r2SCAN+rVV10 gives Ba3 Bi4 in Cmcm a mean net atomic charge of Ba from Bader analysis of 1.24 e and a mean net atomic charge of Bi from Bader analysis of -0.93 e.

r²SCAN predicts that Ni1 Pd1 Rh1 Zr1 in Pmmm has a mean net atomic charge of Zr from Bader analysis of 1.72 e, a mean net atomic charge of Ni from Bader analysis of -0.24 e, a mean net atomic charge of Rh from Bader analysis of -0.77 e and a mean net atomic charge of Pd from Bader analysis of -0.71 e.

r²SCAN predicts that Ba1 Pt4 Zn9 in I4/mcm has a mean net atomic charge of Ba from Bader analysis of 1.33 e, a mean net atomic charge of Pt from Bader analysis of -1.07 e and a mean net atomic charge of Zn from Bader analysis of 0.33 e.

r²SCAN gives In1 Pd7 Te2 in I4/mmm a mean net atomic charge of Pd from Bader analysis of -0.19 e, a mean net atomic charge of In from Bader analysis of 0.84 e and a mean net atomic charge of Te from Bader analysis of 0.25 e.

r²SCAN predicts that MgPdIn2 in Cmcm has a mean net atomic charge of Mg from Bader analysis of 1.54 e, a mean net atomic charge of Pd from Bader analysis of -1.43 e and a mean net atomic charge of In from Bader analysis of -0.06 e.

r²SCAN gives HfTi5C5 in C2/m a mean net atomic charge of Hf from Bader analysis of 2.02 e, a mean net atomic charge of Ti from Bader analysis of 1.57 e and a mean net atomic charge of C from Bader analysis of -1.97 e.

r²SCAN gives Mg5 Rh2 in P63/mmc a mean net atomic charge of Mg from Bader analysis of 1.45 e and a mean net atomic charge of Rh from Bader analysis of -3.63 e.

r²SCAN predicts that Ag1 Ge5 Y8 in I-4 has a mean net atomic charge of Y from Bader analysis of 1.59 e, a mean net atomic charge of Ag from Bader analysis of -1.79 e and a mean net atomic charge of Ge from Bader analysis of -2.18 e.